Simulation summary

Q: What does r²SCAN give for Ca6Cu2N (P21/c)?
A: The nearest-neighbour bond length d(Ca–N) is 2.40 Å and the nearest-neighbour bond length d(Ca–Cu) is 2.94 Å.

Task: estimate the r²SCAN result for Cu3Ag (P4/mmm).
Answer: distance between nearest copper atoms 2.48 Å and distance between nearest silver atoms 2.72 Å